Computed values

1. a free-standing (011) film of 8 cation layers cut from polar orthorhombic (Pca21) Hf0.5Zr0.5O2, polar axis c, Hf and Zr in alternate planes, with 4 H2O taken up on each face per 37 Å² cell: r2SCAN+rVV10 (remark: not checked against measurements) mean QTAIM charge of the cations in cation plane 7 from the surface at the positive end of the polarization 2.67 e, mean QTAIM charge of the cations in cation plane 8 from the surface at the positive end of the polarization 2.69 e
2. unsupported 12-cation-layer (001) slab cleaved from ferroelectric o-ZrO2 (Pca21), polar axis along c, 1×2 supercell, 1 O²⁻ transferred from the negative to the positive surface per 53 Å²: r2SCAN+rVV10 (remark: not checked against measurements) mean QTAIM charge of the cations in cation plane 7 from the surface at the positive end of the polarization 2.68 e, mean QTAIM charge of the cations in cation plane 8 from the surface at the positive end of the polarization 2.68 e, mean QTAIM charge of the cations in cation plane 9 from the surface at the positive end of the polarization 2.68 e, mean QTAIM charge of the cations in cation plane 10 from the surface at the positive end of the polarization 2.68 e, mean QTAIM charge of the cations in cation plane 11 from the surface at the positive end of the polarization 2.67 e, mean QTAIM charge of the cations in cation plane 12 from the surface at the positive end of the polarization 2.59 e